First-principles data

crystal & case & method & remark & Co impurity moment [μB] \\
\hline
Co at the Σ5 (310)[001] symmetric tilt grain boundary in fcc Ir & substituting for Ir, 1.07 solute atoms per nm² & LDA & the solute's site lies off the boundary plane; the functionals differ on the solute's moment & 0.81 \\